{"formula": "interstitial H near the interface of monoclinic HfO2(001) on amorphous SiO2", "case": "5.6 Å into the monoclinic HfO2 from interface 2, bonded to 1 O at charge +1, bonded to 3 Hf at charge -1", "xc": "r2SCAN", "remark": "one site in one model; its depth differs with its charge; the same calculation in HSE06 missed its lab check", "+1/-1 transition energy with respect to the valence-band top of monoclinic HfO2 [eV]": 3.14}